r2SCAN, against HSE06's band edges run on Ge3Si9N16 (P-6), B on Si's site finished: B acceptor transition level relative to the VBM = 1.25 eV, distance of the deepest charge transition level from the closer band edge = 1.25 eV